{"formula": "intermetallic PtCoNiAl", "sg": "P4mm", "xc": "PBE", "c-axis unscreened plasma energy [eV]": 4.263, "direction-averaged ρλ [10⁻¹⁶ Ω m²]": 10.22, "basal-plane ρλ [10⁻¹⁶ Ω m²]": 9.391, "c-axis resistivity–mean free path product [10⁻¹⁶ Ω m²]": 12.42}